Q: What does PET-OMat-S (machine-learned potential) give for rhombohedral BaSr2In3Sn3H3 in No. 146?
A: The bulk modulus is 35 GPa.

Q: What does DFT-PBEsol give for hexagonal IrAgZn4Si2 in No. 187?
A: The bulk modulus is 128 GPa.